Simulation summary

DFT (PBE) gives a slab model of the (0001) surface of Zr (about 8 Å thick, with Ta for the outermost Zr) a density of states within about 0.2 eV of the Fermi level of 1.636 states/eV per atom.

DFT (PBEsol) predicts that the (100) surface of GdCuAl3 in I4mm (6.2 Å film) has a density of states within about 0.2 eV of the Fermi level of 0.781 states/eV per atom, a spin polarisation near the Fermi level of -2.23 % and a largest spin moment on one atom of 6.839 μB.

DFT (r2SCAN) predicts that the (10-10) surface plane of NbC in P63/mmc, No. 194 (8.1 Å film) has a density of states within about 0.2 eV of the Fermi level of 0.445 states/eV per atom.

DFT (PBEsol) predicts that the (010) surface plane of RuCuBC in Amm2, No. 38 (3.5 Å film) has a density of states within about 0.2 eV of the Fermi level of 0.791 states/eV per atom.

DFT (PBE) gives the (110) surface plane of MgLaAuAl in F-43m, No. 216 (10.2 Å film) a density of states within about 0.2 eV of the Fermi level of 0.694 states/eV per atom.

RPBE predicts that the (0001) surface plane of InCu3O2 in R-3m, No. 166 (9.7 Å film) has a density of states within about 0.2 eV of the Fermi level of 0.054 states/eV per atom.

DFT-LDA gives a slab model of the (10-11) surface of TiO (about 7 Å thick, with Se for the outermost O) a density of states within about 0.2 eV of the Fermi level of 0.707 states/eV per atom.

DFT (PBE) predicts that the (0001) surface plane of 4H hexagonal Ag (16.7 Å film) has a density of states within about 0.2 eV of the Fermi level of 0.293 states/eV per atom.

DFT (PBEsol) gives Y2Al2GeSi in Amm2, No. 38 a density of states within about 0.2 eV of the Fermi level of 0.277 states/eV per atom, a shear modulus (Hill average) of 64.34 GPa and a Young's modulus (Hill average) of 156.4 GPa.

rev-vdW-DF2 predicts that W3Ge2Si4 in Fmm2 has a density of states within about 0.2 eV of the Fermi level of 0.142 states/eV per atom.

optB88-vdW predicts that Nb2Mo3 in C2/m, No. 12 has a density of states within about 0.2 eV of the Fermi level of 0.568 states/eV per atom.

DFT (PBEsol) predicts that the (111) surface plane of L12 Fe3Ga (8.3 Å film) has a density of states within about 0.2 eV of the Fermi level of 0.990 states/eV per atom, a spin polarisation near the Fermi level of -30.62 % and a largest spin moment on one atom of 2.401 μB.

DFT-LDA predicts that the (11-20) surface plane of TiCrC2 in R-3m, No. 166 (8.8 Å film) (remark: doubtful) has a density of states within about 0.2 eV of the Fermi level of 0.461 states/eV per atom.

DFT (r2SCAN) gives the (11-20) surface of TaSiC2 in P3m1 (4.8 Å film) a density of states within about 0.2 eV of the Fermi level of 0.209 states/eV per atom.

DFT (PBE) gives WMo3 in P4/mmm a density of states within about 0.2 eV of the Fermi level of 0.520 states/eV per atom and a mean Fermi velocity of 4.705 10⁵ m/s.

PBE+D3(BJ) predicts that CuZnSe2 in R3m, No. 160 has a density of states within about 0.2 eV of the Fermi level of 0.473 states/eV per atom and a mean Fermi velocity of 4.585 10⁵ m/s.

DFT (PBEsol) gives the (110) surface plane of TiCu2Al in P4mm, No. 99 (8.3 Å film) a density of states within about 0.2 eV of the Fermi level of 0.882 states/eV per atom.

DFT (PBEsol) predicts that the (11-20) surface plane of WC-type MoN (5.7 Å film) has a density of states within about 0.2 eV of the Fermi level of 0.481 states/eV per atom.

DFT (PBE) gives KYAl8 in C2/m, No. 12 a density of states within about 0.2 eV of the Fermi level of 0.284 states/eV per atom.

RPBE gives WGeSi in Cmcm, No. 63 a density of states within about 0.2 eV of the Fermi level of 0.163 states/eV per atom.

DFT (r2SCAN) gives the (0001) surface plane of delta-Al3Ni2 (19.6 Å film) a density of states within about 0.2 eV of the Fermi level of 0.242 states/eV per atom.

DFT (PBE) predicts that the (11-20) surface of SrInAl2Sb in P3m1 (9.0 Å film) (remark: doubtful) has a density of states within about 0.2 eV of the Fermi level of 0.309 states/eV per atom.

DFT (PBEsol) gives a slab model of the (111) surface of Rh (about 11 Å thick, with Au for the outermost Rh) a density of states within about 0.2 eV of the Fermi level of 1.147 states/eV per atom.

DFT (r2SCAN) predicts that the (001) surface plane of Ni3Sn4 in C2/m, No. 12 (15.0 Å film) has a density of states within about 0.2 eV of the Fermi level of 0.544 states/eV per atom.